1. monoclinic CaCuLiS4Si [Pc, No. 7]: DFT-r2SCAN formation enthalpy -1.3 eV atom⁻¹
2. Nb6InAl [Pm-3]: DFT-r2SCAN formation enthalpy -0.1 eV atom⁻¹
3. hexagonal NaNbTe2 [P63/mmc, No. 194]: DFT-r2SCAN formation enthalpy -0.8 eV atom⁻¹
4. tetragonal inverse spinel GeO4Zn2: DFT-HSE06 formation enthalpy -1.6 eV atom⁻¹